DFT results

At the r2SCAN+rVV10 level, Ba2Sr2Sb2S in I4/mmm shows an in-plane (ab) hole effective mass of 1.6 m_e and a c-axis hole mass mh,c of 0.32 m_e.